Simulation summary

With PBEsol0, we obtain for SiS2 (Pa-3) a calculated smallest direct gap of 0.572 eV.

With PBEsol, we obtain for PtCu4 (Immm) (+0.8% biaxial strain in the (001) plane) a cell length a of 2.685 angstrom, a lattice parameter b of 3.549 angstrom, a lattice parameter c of 12.88 angstrom, a mass density of 12.15 g/cm³, a mean distance to the closest neighbouring atom of 2.501 angstrom and a distance from platinum to the closest atom in its first coordination shell of 2.605 angstrom.

Calculations on Bi3SeTe2 (P3m1) with GFN1-xTB (tight binding) yield a lowest q = 0 optical phonon frequency ν_opt (minus sign if imaginary) of 13.08 cm^-1.

With SevenNet-l3i5 (machine-learned potential), we obtain for CdF6Pt (R-3) a formation energy from the elements of -1.73 eV/atom.